[r2SCAN + SOC] tetragonal V-Rh-Zn compound VRh3Zn2 [#123]: magnetic anisotropy constant = -0.13 MJ/m³, magnetic anisotropy energy = -0.063 meV per magnetic atom